Calculated properties

| Compound | System | Theory | Remark | Zn 1s BE shift (initial state only) vs. mean Zn BE of the defect-free film [eV] | Zn 1s BE shift (initial state only, same atom, defective minus pristine) [eV] |
|---|---|---|---|---|---|
| amorphous phase of In-Ga-Zn-O with 1:1:4 cation stoichiometry | Zn atom (bonded to 4 O; 2.53 Å from the defect) at interstitial H (charge -1; as a hydroxyl; nearest metals Zn at 2.5 Å, Zn at 2.7 Å, Zn at 2.8 Å, Zn at 2.8 Å and Ga at 3.0 Å) | r2SCAN | not checked against measurements; a learned potential made the glass; metals trap two of the electrons, and in HSE06 such forms are almost never as stable as charge +1; without the cell's charged background, about 0.2 eV higher per unit of positive charge; with the core hole its sign may differ | 0.38 | 0.48 |